## Fe$_{2}$AsSe$_{3}$ (#6)
DFT (r2SCAN) results
density of states at the Fermi level: 0.064 per eV per atom

## Ni$_{2}$RhPdSi$_{2}$ (#99)
DFT (r2SCAN) results
mean Ni Bader volume: 10.8 Å^3
mean Rh Bader volume: 16.1 Å^3
mean Pd Bader volume: 15.7 Å^3
mean Si Bader volume: 10.1 Å^3

## Cs$_{2}$ZnZr$_{2}$F$_{12}$·6H$_{2}$O (#14)
DFT (r2SCAN) results
2p orbital population per O atom (occupied states): 5.1
O 2p-band center vs. VBM (occupied states): -3.32 eV
1s orbital population per H atom (occupied states): 0.3
H 1s-band center vs. VBM (occupied states): -6.39 eV
2p orbital population per F atom (occupied states): 5.6
F 2p-band center vs. VBM (occupied states): -2.37 eV

## Tl$_{2}$Ni$_{3}$F$_{8}$ (#12)
r2SCAN+U results
distance to the convex hull: 33 meV atom⁻¹
ρ$_{calc}$: 5.89 g/cm³
formation energy per atom including spin-orbit coupling: -2.144 eV per atom